First-principles data

Ti2Cu2TlCsSe6 (space group Pm) | Hartree-Fock (remark: doubtful: it includes the strain energy of another functional's geometry) | TlCuTiSe3–CsCuTiSe3 mixing energy (P21/m endmembers as reference): 0.333 meV/atom